When MoSeTe (P-6m2) is calculated with GW (G0W0@PBE), the theoretical bandgap is 0.86 eV.